Calculated properties

YSc$_5$AlN$_7$ (R3m) by r²SCAN+D3(BJ) -> conduction-band effective mass 0.27 m₀
Zn$_2$SeTe (P3m1) by PBEsol -> conduction-band effective mass 0.09 m₀
KRbI2BrCl (P1) by HISS -> conduction-band effective mass 0.88 m₀
CdB$_2$SiO$_6$ (R-3) by LDA -> conduction-band effective mass 0.62 m₀